First-principles data

Q: What does LDA give for Zr3TiN4O2 (Amm2)?
A: The energy of mixing from Zr2N2O and Ti2N2O in the I4/mmm structure is 24.05 meV/atom.

Q: What does AM05 give for orthorhombic ordered Zr₀.₅Ti₁.₅N₂O (Amm2) (remark: doubtful: it includes the strain energy of another functional's geometry)?
A: The energy of mixing from Zr2N2O and Ti2N2O in the I4/mmm structure is 21.54 meV/atom.